Simulation summary

titanium nitride Ti<sub>3</sub>N (space group #167), neutral interstitial Ti (Ti<sub>i</sub>), calculated in a cell of 32 atoms by rMS-RPBEl => DOS within ~0.4 eV of E<sub>F</sub> 0.754 states/eV per atom
Nb2CoSi2 (space group C2/m), (001) surface, 15.9 Å film by PBEsol => specific surface energy 2.59 J/m^2
SrCuSF (100) surface (space group #129), film 13.6 angstroms in thickness by PET-MAD-S 1.6 (machine-learned potential) => specific surface energy 0.71 J/m^2
In<sub>2</sub>GaP<sub>2</sub>As (space group #8) by HSE06 => calculated max. energy gap near E<sub>F</sub> 1.208 eV, calculated ε(lowest unoccupied) − ε(highest occupied) 1.208 eV
Sr-Ca-Pd-Ag compound SrCa<sub>3</sub>Pd<sub>4</sub>Ag<sub>4</sub> (space group #25) by PET-OMat-S (machine-learned potential) => G<sub>VRH</sub> 27.49 GPa, polycrystalline Young's modulus (Hill) 73.01 GPa, max. Γ phonon freq. (computed cell) 207.1 cm^-1, enthalpy of mixing ΔH<sub>mix</sub> from the Imma end members CaPdAg and SrPdAg 1.856 meV atom⁻¹, VRH Poisson's ratio 0.328, aggregate compressional wave velocity V<sub>P</sub> 3.930 km s⁻¹
BaCuBi (space group P-6m2), (11-20) surface, 11.6 Å film by PET-MAD-S 1.6 (machine-learned potential) => specific surface energy 0.72 J/m^2
In<sub>2</sub>STe<sub>2</sub> (100) surface (space group #44), film 6.5 angstroms in thickness by HSE06 => specific surface energy 0.32 J/m^2
RuSeTe (space group #198) by DD-RSH-CAM => calculated max. energy gap near E<sub>F</sub> 1.117 eV, calculated ε(lowest unoccupied) − ε(highest occupied) 1.117 eV
hafnium indium telluride Hf<sub>2</sub>InTe<sub>4</sub> (space group #10), Ti-on-Hf substitution (TiHf) (site 1 of 2), substitution level 1/8 by vdW-DF-C09 => DOS within ~0.4 eV of E<sub>F</sub> 0.476 states/eV per atom
KLi2As (space group R-3m), (11-20) surface, 11.0 Å film by PBEsol => ionization potential 3.71 eV
HfTi3Cu2 (space group P4mm) by PBEsol (remark: without LO-TO splitting) => highest phonon wavenumber at q = 0 (without LO–TO splitting) 294 cm^-1
ordered In<sub>0.2</sub>Ga<sub>0.8</sub>P (space group #119) by HSE06 => a-axis lattice constant 3.915 Å, unit cell dimension c 27.83 Å, mass per unit volume 4.271 g/cc, average nearest-neighbor distance 2.387 Å, minimum distance between any two atoms 2.370 Å
ordered PbS<sub>0.8</sub>Se<sub>0.2</sub> (110) surface (space group #87), film 13.3 angstroms in thickness by PBEsol => specific surface energy 0.36 J/m^2
Y-Cu-Al compound Y<sub>3</sub>Cu<sub>2</sub>Al (space group #123) by PBEsol => DOS within ~0.4 eV of E<sub>F</sub> 0.747 states/eV per atom
Na4LiI5 (space group R-3m) by HSE06 => a-axis lattice constant 4.509 Å, unit cell dimension c 55.63 Å
Ga3Al3PAs5 (space group P1), neutral As vacancy (site 1 of 5), 24-atom cell by r2SCAN => calculated ε(lowest unoccupied) − ε(highest occupied) 0.000 eV
Ta2CuAl5 (space group P4/mmm), Au substituting for Cu, 1 in 4 by HSE06 => DOS within ~0.4 eV of E<sub>F</sub> 0.401 states/eV per atom
Ti-Fe-Al compound TiFe<sub>2</sub>Al<sub>5</sub> (space group #139) by r2SCAN => DOS within ~0.4 eV of E<sub>F</sub> 0.516 states/eV per atom, spin polarization near E<sub>F</sub> -44.98 %, largest local magnetic moment (spin contribution) 2.452 μ_B
MgRh2, (10-10) film, about 13 Å thick by vdW-DF-C09 => DOS within ~0.2 eV of E<sub>F</sub> 0.867 states/eV per atom
Au-Cu compound Au<sub>5</sub>Cu (space group #189), Li-on-Au substitution (LiAu) (next to 9 Au and 3 Cu), substitution level 1/30 by r2SCAN+rVV10 => substitution energy -1.07 eV
V-W compound V<sub>2</sub>W<sub>5</sub> (space group #12), (001)-oriented surface, film 20.6 angstroms in thickness by r2SCAN+SOC (remark: doubtful: it includes the strain energy of another functional's geometry) => specific surface energy 4.01 J/m^2
magnesium palladium oxide Mg<sub>2</sub>PdO<sub>4</sub> (space group #65), Pt-on-Pd substitution (PtPd), substitution level 1/4 by AM05 (remark: doubtful: it includes the strain energy of another functional's geometry) => substitution energy -0.20 eV
Sr2Ca2SbBiO (space group I4mm), As substituting for Bi, 1 in 5 by PBEsol => substitution energy -0.49 eV
Hf2Zr2Se5Te3 (space group P3m1), neutral Se vacancy (site 5 of 5), 36-atom cell by HSE06+D3(BJ) => DOS within ~0.4 eV of E<sub>F</sub> 0.249 states/eV per atom